Calculated properties

BaS [P63/mmc], started as wurtzite | PBEsol | crystal density: 3.645 g cm⁻³ | mean distance to the closest neighbouring atom: 3.070 Å | lattice parameter a: 5.318 Å | c-axis lattice parameter: 6.301 Å | minimum distance from Ba to any other atom: 3.070 Å [experiment: BaS (Fm-3m): density = 4.25 g/cm³ (given as specific gravity)]
Ge2HfSi6W3 [Cm] | PBEsol | crystal density: 10.07 g cm⁻³ | mean distance to the closest neighbouring atom: 2.625 Å | lattice parameter a: 8.043 Å | b-axis lattice constant: 4.635 Å | c-axis lattice parameter: 9.235 Å | β (conventional cell): 90.03 °
FeCl2 (iron dichloride) [P42/mnm] | PBE (remark: not the ground state) | crystal density: 3.344 g cm⁻³ | mean distance to the closest neighbouring atom: 2.439 Å | lattice parameter a: 5.939 Å | c-axis lattice parameter: 3.569 Å | average distance from the Cl site to its 3 nearest neighbors: 2.472 Å [experiment: FeCl2 (lawrencite, R-3m): density = 3.1 g/cm³]
α-berlinite (aluminium orthophosphate) | PBE | crystal density: 2.456 g cm⁻³ | mean distance to the closest neighbouring atom: 1.577 Å | lattice parameter a: 5.058 Å | c-axis lattice parameter: 11.17 Å | average distance from the Al site to its 4 nearest neighbors: 1.755 Å [experiment: density = 2.62 g/cm³ (berlinite (trigonal), from lattice parameters), a = 4.942 Å (berlinite, 298 K, X-ray diffraction)]
TiSiO4 (titanium orthosilicate) [F-43m] | PBEsol | crystal density: 1.883 g cm⁻³ | mean distance to the closest neighbouring atom: 1.654 Å | lattice parameter a: 7.904 Å | average distance from the Ti site to its 4 nearest neighbors: 1.797 Å
GaIn2P3 [Imm2] | PBE | crystal density: 4.439 g cm⁻³ | mean distance to the closest neighbouring atom: 2.452 Å | lattice parameter a: 4.099 Å | b-axis lattice constant: 12.31 Å | c-axis lattice parameter: 5.817 Å | average distance from the P site to its 4 nearest neighbors: 2.516 Å
AlBN2 [P-6m2] | rev-vdW-DF2 | crystal density: 2.211 g cm⁻³ | mean distance to the closest neighbouring atom: 1.660 Å | lattice parameter a: 2.875 Å | c-axis lattice parameter: 6.905 Å | average distance from the Al site to its 3 nearest neighbors: 1.660 Å
BGaInN3 [P3m1] | PBE | crystal density: 5.911 g cm⁻³ | mean distance to the closest neighbouring atom: 1.786 Å | lattice parameter a: 3.137 Å | c-axis lattice parameter: 7.822 Å | average distance from the In site to its 4 nearest neighbors: 2.103 Å